When Al-terminated RuAl(100) with H at the transition state for inward diffusion (the most weakly bound atom of an adsorbed layer of 9.8 H atoms/nm² (7 per cell), with the others left on the surface, between its most stable site up to 2.15 Å deep and that 2.15 to 4.3 Å deep) is calculated with rev-vdW-DF2, the vertical position of H above the clean surface's outermost atoms is -0.84 Å, the closest hydrogen–ruthenium contact distance is 1.65 Å, the closest hydrogen–aluminum contact distance is 1.78 Å, the distance d_H–H to the nearest neighbouring H of the overlayer is 3.01 Å and the QTAIM charge of H is -0.52 e.

When atomic H on the Cu(111) surface (the most weakly bound atom of an adsorbed layer of 15.8 H atoms/nm² (8 per cell), with the others left on the surface, most stable site) is calculated with rev-vdW-DF2, the vertical position of H above the clean surface's outermost atoms is 0.96 Å, the closest hydrogen–copper contact distance is 1.69 Å, the distance d_H–H to the nearest neighbouring H of the overlayer is 2.47 Å and the QTAIM charge of H is -0.22 e.

We ran rev-vdW-DF2 on subsurface H interstitial at the Si-terminated CoSi2(111) surface (2.0 H atoms/nm², most stable site up to 2.58 Å deep) and found that its vertical position of H above the clean surface's outermost atoms is -1.49 Å, its closest hydrogen–cobalt contact distance is 1.49 Å, its closest hydrogen–silicon contact distance is 1.87 Å and its QTAIM charge of H is -0.32 e.

We ran rev-vdW-DF2 on an interstitial hydrogen impurity just beneath the (110) face of molybdenum (the most weakly bound atom of an adsorbed layer of 14.3 H atoms/nm² (8 per cell), with the others left on the surface, most stable site 2.15 to 4.3 Å deep) and found that its vertical position of H above the clean surface's outermost atoms is -3.77 Å, its closest hydrogen–molybdenum contact distance is 1.84 Å, its distance d_H–H to the nearest neighbouring H of the overlayer is 4.97 Å and its QTAIM charge of H is -0.48 e.

When the H penetration TS at NiSi(111) (Ni/Si-terminated) (axes b < a < c, the most weakly bound atom of an adsorbed layer of 10.4 H atoms/nm² (8 per cell), with the others left on the surface, between its most stable site up to 2.15 Å deep and that 2.15 to 4.3 Å deep) is calculated with rev-vdW-DF2, the vertical position of H above the clean surface's outermost atoms is -2.83 Å, the closest hydrogen–nickel contact distance is 1.55 Å, the closest hydrogen–silicon contact distance is 1.78 Å, the distance d_H–H to the nearest neighbouring H of the overlayer is 4.73 Å and the QTAIM charge of H is -0.34 e.

When the transition state for diffusion of H into the stepped Ru(10-15) surface (1.0 H atoms/nm², between its most stable site up to 2.15 Å deep and that 2.15 to 4.3 Å deep) is calculated with rev-vdW-DF2, the vertical position of H above the clean surface's outermost atoms is -2.52 Å, the closest hydrogen–ruthenium contact distance is 1.68 Å and the QTAIM charge of H is -0.19 e.

When an interstitial hydrogen impurity just beneath the (110) face of niobium (1.6 H atoms/nm², most stable site up to 2.15 Å deep) is calculated with rev-vdW-DF2, the vertical position of H above the clean surface's outermost atoms is -1.65 Å, the closest hydrogen–niobium contact distance is 1.85 Å and the QTAIM charge of H is -0.61 e.